Hf2PtZn (P4mm) / DFT (LDA) / density of states within about 0.2 eV of the Fermi energy 0.596 states/eV per atom / Fermi velocity averaged over the Fermi surface 3.976 10⁵ m/s